## monoclinic Pd$_{2}$Zn$_{3}$Al$_{2}$ (C2/m), (100) surface plane, t$_{film}$ = 8.7 Å
r2SCAN meta-GGA results
surface formation energy: 1.51 J/m^2

## 4H hexagonal elemental silver, (10$\bar{1}$1) surface plane, t$_{film}$ = 6.6 Å
SCC-DFTB (tight binding) results
surface formation energy: 1.19 J/m^2
measured: Ag (Fm-3m): mean surface energy 1.14 J/m² (crystal-vapor)

## YNi2B2C (I4/mmm), (100) surface, 5.3 Å film
DFT (PBEsol) results
surface formation energy: 2.44 J/m^2

## LaPdMnGe2 (I-4m2), (100) surface, 6.4 Å film
HSE06 hybrid DFT results
remark: doubtful: it includes the strain energy of another functional's geometry
surface formation energy: 1.51 J/m^2

## rhombohedral NiAgAl$_{3}$ (R3m), (11$\bar{2}$0) surface plane, t$_{film}$ = 7.1 Å
BEEF-vdW results
remark: doubtful: it includes the strain energy of another functional's geometry
surface formation energy: 1.15 J/m^2

## VMo2B2 (P4/mbm), (101) surface, 9.6 Å film
DFT (PBEsol) results
surface formation energy: 3.86 J/m^2

## rhombohedral Sc$_{2}$Ag$_{2}$C (R$\bar{3}$m), (10$\bar{1}$1) surface plane, t$_{film}$ = 11.2 Å
r2SCAN+rVV10 results
remark: doubtful: the cells may differ in a second way, such as a distortion that only some of them made, so their differences needn't come from the stated change
surface formation energy: 1.26 J/m^2

## hexagonal Zr$_{6}$GaBi$_{2}$ (P$\bar{6}$2m), (10$\bar{1}$0) surface plane, t$_{film}$ = 6.6 Å
r2SCAN meta-GGA results
surface formation energy: 1.43 J/m^2

## rhombohedral CaPuO$_{4}$ (R$\bar{3}$m), (11$\bar{2}$0) surface plane, t$_{film}$ = 5.8 Å
HSE06 hybrid DFT results
remark: doubtful: it includes the strain energy of another functional's geometry
surface formation energy: 0.62 J/m^2

## rhombohedral CsHSe (R3m), (11$\bar{2}$0) surface plane, t$_{film}$ = 16.8 Å
HSE06 hybrid DFT results
remark: doubtful: it includes the strain energy of another functional's geometry
surface formation energy: 0.16 J/m^2

## InSeO3F (P-1, no. 2), (001)-oriented surface, 13.1 Å film
DFT (PBEsol) results
surface formation energy: 0.28 J/m^2

## orthorhombic GaAlBAs$_{3}$ (Imm2), (100) surface plane, t$_{film}$ = 11.3 Å
SCAN results
remark: doubtful: it includes the strain energy of another functional's geometry
surface formation energy: 0.74 J/m^2